r2SCAN+rVV10 run on Pd_5 cluster adsorbed on Cu(100), unreacted with the surface (remark: this method missed its lab check; a larger cell may hold a lower, longer shape; rests on an intact structure that is metastable against reacting with the surface) finished: energy of the heaped or upright form less the flat-lying form = 0.97 eV
r2SCAN ΔSCF on r2SCAN+rVV10 geometries run on bare RuAl(110), surface Al atom (bonded to 6 Ru and 4 Al, and to Al of the adsorbate; 0.1 Å below the adsorbate-free surface's top heavy atom) beside intact adsorbed AlCl3, coverage 1.00 per nm² (remark: its lab check passed, but had no case like this; at best metastable, as a reacted form is lower) finished: ΔBE(Al 2p3/2) vs. the substrate peak = 0.21 eV, Al 2p3/2 CLS in the initial-state approximation, relative to the substrate peak = 0.38 eV, Al 2p3/2 core-level shift from the substrate line (final-state part only) = -0.17 eV
harmonic transition-state theory on optB88-vdW//rev-vdW-DF2 run on reaction Mo(cyclo[C(CHCH3)CHCHCHCHCH])(PhEt)* → Mo(PhEt)* + cyclo[C(CHCH3)CHCHCHCHCH]* on Mo(321), PhEt: ethylbenzene (remark: the same calculation in rev-vdW-DF2 missed its lab check on barriers; only an estimate, as no saddle converged) finished: log10 of the site-normalized backward rate constant in s⁻¹ at unit coverages, 300 °C = -7.5
r2SCAN ΔSCF run on amorphous In-Ga-Zn oxide (In:Ga:Zn = 3:1:1), O atom (neighbours In at 2.09 Å (which has 5 O), In at 2.17 Å (5 O), In at 2.19 Å (5 O); 2.44 Å from the defect) at an O vacancy (charge +2; the missing O was bonded to 4 In; nearest metals In at 2.3 Å, In at 2.4 Å, In at 2.5 Å, In at 2.6 Å and In at 3.6 Å) (remark: not checked against measurements; a learned potential made the glass; without the cell's charged background, about 0.2 eV higher per unit of positive charge) finished: O 1s chemical shift in binding energy, referenced to the average of all O sites in the defect-free film = 0.21 eV
RPBE on rescaled r2SCAN geometries run on Ru (ruthenium metal) (No. 194), P_i, under 1 bar of P2, if no compound forms (remark: not checked against measurements; the small cell strains the interstitial, raising its energy) finished: log₁₀ ceq (dissolved P atoms per host atom, T = 100 °C) = -38.9, log₁₀ ceq (dissolved P atoms per host atom, T = 400 °C) = -23.9, log₁₀ ceq (dissolved P atoms per host atom, T = 800 °C) = -16.9
ωB97M-V//ωB97X-D3(BJ) run on gas-phase dissociative ionization e⁻ + GaHEt → GaH⁺ + C2H5 + 2 e⁻ (remark: not checked against measurements) finished: thermochemical threshold Eth(0 K) = 9.67 eV
a collision-limit estimate on ωB97M(2)//PBE0-D3(BJ) run on the gas-phase reaction InMe3(SMe2) → InMe3 + Me2S (remark: not checked against measurements) finished: upper limit of log10 k∞ (k∞ in s⁻¹) at 200 °C = 11.6, upper limit of log10 k∞ (k∞ in s⁻¹) at 300 °C = 12.6
PBEsol on HSE06 geometries run on beta-silicon nitride (No. 176), P_Si-V_N, charge -3, spin 1/2, on the N site with 3 Si at a mean 1.74 Å, about Cs symmetry, nucleus: P with 2 Si at 2.16 Å, part of the defect and with the most spin (remark: its atoms moved far from the named sites) finished: local spin population from Voronoi analysis = 0.486 electrons